Task: estimate the HSE06 result for YPt (space group Cmcm).
Answer: calculated band gap 0.00 eV

Q: What does TASK give for SnSe2 (space group I-42d)?
A: The calculated band gap is 2.37 eV.
When SnSe2 (trigonal, P-3m1) is measured, the band gap is 0.97 eV (indirect).